DFT results

At the WC level, a 2D form of BrCdI (biaxial strain ε<sub>∥</sub> = -0.8%) (remark: without LO-TO splitting) shows a top optical phonon of 174 cm⁻¹. According to LDA, CGa<sub>2</sub>S in No. 156 ((0001) in-plane biaxial strain of +2%) (remark: without LO-TO splitting) has a top optical phonon of 640 cm⁻¹. At the r2SCAN level, AlBiO<sub>3</sub> in No. 155 (remark: without LO-TO splitting) shows a top optical phonon of 628 cm⁻¹. According to PBEsol, CuAu-I Al<sub>0.5</sub>In<sub>0.5</sub>As (+1.6% [110] uniaxial strain) (remark: without LO-TO splitting) has a top optical phonon of 341 cm⁻¹.